Calculations on the Hf–Ga complex (Hf_Zr–Ga_Zr) in m-ZrO2 (charge 0, spin 1/2, about C1 symmetry, nucleus: O with 3 Zr at 2.05 to 2.21 Å, 2.72 Å from the atom with the most spin) with r2SCAN on HSE06 geometries (remark: a lower, rearranged state exists; the sign means little, as η is near 1) yield a CQ(¹⁷O) of -1.38 MHz.

With r2SCAN on HSE06 geometries, we obtain for the Mg–F complex (Mg_Hf–F_O) in ferroelectric orthorhombic HfO2 (charge 0, spin 1/2, on the O site with 3 Hf at a mean 2.10 Å, about C1 symmetry, nucleus: O with 2 Hf at 2.00 to 2.09 Å and 1 Mg at 2.16 Å, 2.62 Å from the atom with the most spin) (remark: this charge is never the stable one; the electron may be partly the host's own) a CQ(¹⁷O) of -1.12 MHz and a net spin within the atom's Voronoi cell of 0.078 electrons.

With r2SCAN on HSE06 geometries, we obtain for an interstitial Pt atom (Pt_i) in α-Al2O3 in #167 (charge -1, spin 1/2, about C1 symmetry, nucleus: O with 3 Al at 1.81 to 1.99 Å and 1 Pt at 2.15 Å, 2.15 Å from the atom with the most spin) (remark: this charge is never the stable one) a CQ(¹⁷O) of 2.74 MHz and a net spin within the atom's Voronoi cell of 0.150 electrons.